DFT results

Ga2GeSe [I-42d], interstitial Ge
functional: hybrid DFT (HSE06)
transition level above valence band (+2/+1): 0.78 eV
transition level below conduction band (+2/+1): 0.42 eV
transition level above valence band (+1/0): 0.80 eV
transition level below conduction band (+1/0): 0.40 eV
transition level above valence band (0/-2): 1.06 eV
transition level below conduction band (0/-2): 0.14 eV

monoclinic ZrO2 [P21/c], Si on Zr's site next to Ti on Zr's site
functional: hybrid DFT (HSE06)
remark: some electrons of Si_Zr–Ti_Zr(-2) may be the host's own; some electrons of Si_Zr–Ti_Zr(-3) may be the host's own
transition level above valence band (-2/-3): 5.06 eV
transition level below conduction band (-2/-3): 0.15 eV

Ag2SO3 [P21/c], Ag vacancy, site 4e at 0.07 0.02 0.2
functional: r2SCAN with HSE06 band edges
remark: further charges may be stable
transition level above valence band (0/-1): 0.67 eV
transition level below conduction band (0/-1): 2.84 eV

10H-ZnS [P63mc], F on S's site, site 2b at 1/3 2/3 0.18
functional: hybrid DFT (HSE06)
transition level above valence band (+1/-1): 2.68 eV
transition level below conduction band (+1/-1): 0.70 eV

V2O3(SeO4)2 [C2/c], C on O's site, site 8f at 0.24 0.15 0.28
functional: hybrid DFT (HSE06)
remark: further charges may be stable
transition level above valence band (+4/+2): 1.31 eV
transition level below conduction band (+4/+2): 2.42 eV
transition level above valence band (+2/+1): 2.37 eV
transition level below conduction band (+2/+1): 1.37 eV

baddeleyite-type HfO2, substitutional Ba impurity at the Hf site adjacent to a substitutional Ta impurity at the Hf site
functional: DFT (r2SCAN)
transition level above valence band (-1/-2): 4.23 eV
transition level above valence band (-2/-3): 4.74 eV

4BS (Pb5O4(SO4)), interstitial H
functional: r2SCAN with HSE06 band edges
remark: further charges may be stable
transition level above valence band (+1/-1): 2.81 eV
transition level below conduction band (+1/-1): 0.64 eV

In3GaO6 [R-3, No. 148], Ga on the In site
functional: hybrid DFT (HSE06)
transition level above valence band (+2/0): 0.74 eV
transition level below conduction band (+2/0): 2.26 eV

Cd8Te7Se [F-43m, No. 216], native Te interstitial
functional: hybrid DFT (HSE06)
transition level above valence band (+1/0): 0.26 eV
transition level below conduction band (+1/0): 1.14 eV

BiB2O4F [P32, No. 145], substitutional N impurity at the O site, site at 0.15 0.35 0.6, multiplicity 3, Wyckoff letter a
functional: DD-RSH-CAM
transition level above valence band (+1/0): 1.49 eV
transition level below conduction band (+1/0): 5.91 eV
transition level above valence band (0/-1): 3.13 eV
transition level below conduction band (0/-1): 4.27 eV

rutile SnO2, substitutional Nb impurity at the Sn site
functional: hybrid DFT (HSE06)
remark: further charges may be stable
transition level above valence band (+1/0): 2.82 eV
transition level below conduction band (+1/0): 0.03 eV

YCuOSe [P4/nmm, No. 129], vacant Se site
functional: DD-RSH-CAM
transition level above valence band (-1/-2): 2.71 eV
transition level below conduction band (-1/-2): 0.30 eV